Simulation summary

AgRhMg6 in I4/mmm, no. 139, (100) facet, 11.4 Å slab | TM | DOS near E_F (about ±0.2 eV): 0.438 states/eV per atom